Crystal	System	Method	Remark	Valence band maximum with respect to the top-surface vacuum level [eV]	EC − E_vac,top [eV]
SnSSe (Se-Sn-S upward) on PtSe2, AbC BaC stacked heterobilayer	sites lettered from the bottom, anions in capitals, strained to a common lattice	DFT-LDA	not checked against measurements	-5.991	-5.551